Compound & Symmetry & System & Theory & Result \\
\hline
Ca2Ga2O5 & Ima2 & - & r2SCAN & theoretical minimum direct energy gap 3.00 eV \\
Sr3Bi2O & Cmcm & (130)-oriented surface & r2SCAN+rVV10 & workfunction 3.8 eV \\
LaAg2AlS4 & I222 & - & DD-r2SCANH with spin-orbit coupling & difference between the lowest direct and fundamental band gaps (E_dir − Eg) in DD-r2SCANH 0.34 eV \\
Ca3Al2As2P2 & C2/c & carriers: holes & HSE06 & HSE06 hole effective mass along the lightest direction 0.20 m₀; largest principal hole effective mass (HSE06) 0.83 m₀; assured hole density-of-states effective mass (HSE06) 0.43 m₀; Nv*K* for holes (HSE06) 1.2; assured hole Fermi surface complexity factor (HSE06) 1.2; minimum vertical separation between the two highest valence bands near the VBM (HSE06) 0.35 eV \\
ZrAu & P4/nmm & - & LDA & magnetic moment per atom 0.0 μB/atom \\
Mn3VS4 & R-3m & neutral vanadium vacancy (Vac_V), μ_V at the V-rich limit & r2SCAN+rVV10 & E_f 1.5 eV \\
KCuSe & P63/mmc & - & HSE06 & theoretical Eg 1.3 eV \\
NaCoTiO4 & P-1 & (010)-oriented surface, without spin polarization & r2SCAN & surface energy γ 0.6 J/m² \\